First-principles data

Q: What does PBEsol+DMFT give for CoFe5 (space group P-1)?
A: The largest paramagnetic-state d-shell local moment at long times is 2.019 μB and the maximum instantaneous local moment of a d shell is 2.472 μB.

Q: What does PBEsol+DMFT give for a neutral Se vacancy in NaCrSe2 (space group P-3m1) (36-atom cell)?
A: The largest paramagnetic-state d-shell local moment at long times is 3.793 μB and the maximum instantaneous local moment of a d shell is 3.929 μB.

Task: estimate the PBEsol+DMFT result for the La_Mo defect in wolframite-type MoNiO4 (1/4 substitution) (remark: not the ground state).
Answer: largest paramagnetic-state d-shell local moment at long times 1.805 μB and maximum instantaneous local moment of a d shell 1.867 μB

Task: estimate the PBEsol+DMFT result for a (010)-oriented film of FeLiO6Pb2 (about 8 Å thick, orientation given in the ordered crystal's axes, with tin in place of the outermost lead).
Answer: largest paramagnetic-state d-shell local moment at long times 4.709 μB and maximum instantaneous local moment of a d shell 4.737 μB

Q: What does PBEsol+DMFT give for the (010) surface of NaNiO2 (space group Pmmn) (4.5 Å film)?
A: The largest paramagnetic-state d-shell local moment at long times is 1.004 μB and the maximum instantaneous local moment of a d shell is 1.331 μB.

Task: estimate the PBEsol+DMFT result for CoFe2Ni4Pt7 (space group P4mm).
Answer: largest paramagnetic-state d-shell local moment at long times 2.582 μB and maximum instantaneous local moment of a d shell 2.824 μB

Q: What does PBEsol+DMFT give for the (10-10) surface of Sc2FeCo3 (space group P63/mmc) (8.4 Å film)?
A: The largest paramagnetic-state d-shell local moment at long times is 1.258 μB, the maximum instantaneous local moment of a d shell is 2.113 μB and the quasiparticle mass renormalization is 2.024.

Task: estimate the PBEsol+DMFT result for the V_N^{×} defect (next to 6 Ta) in NNbTa (space group P-3m1) (24-atom simulation cell).
Answer: largest paramagnetic-state d-shell local moment at long times 0.065 μB and maximum instantaneous local moment of a d shell 1.677 μB

Task: estimate the PBEsol+DMFT result for a (100) slab of Ca4FeO5 (space group I4/m) (film 11.0 angstroms in thickness).
Answer: largest paramagnetic-state d-shell local moment at long times 3.866 μB and maximum instantaneous local moment of a d shell 3.885 μB

Task: estimate the PBEsol+DMFT result for corundum-type O3Ti2.
Answer: largest paramagnetic-state d-shell local moment at long times 0.168 μB, maximum instantaneous local moment of a d shell 1.330 μB and quasiparticle mass renormalization 1.367

Task: estimate the PBEsol+DMFT result for the Sb_Ge defect in orthorhombic CuGeO3 (25% Sb doping) (remark: not the ground state).
Answer: largest paramagnetic-state d-shell local moment at long times 0.879 μB and maximum instantaneous local moment of a d shell 0.955 μB

Q: What does PBEsol+DMFT give for the B_C defect in C4N6Ni (space group P42/mnm) (1/16 substitution)?
A: The largest paramagnetic-state d-shell local moment at long times is 1.771 μB and the maximum instantaneous local moment of a d shell is 1.845 μB.